Simulation summary

HSE06+D3 predicts that Ge3Se2S (space group #12) has a V/N of 20 Å³/atom.

r²SCAN predicts that HgCd4O5 (space group I4/m) has a magnetization M of 0.0 Bohr magnetons per atom.

HSE06 predicts that Mn2CaSb2 (space group #164) has a calculated lowest direct bandgap of 1.95 eV.

r²SCAN gives MoNb2B2 (space group #127) a ΔEf of -0.7 eV atom⁻¹.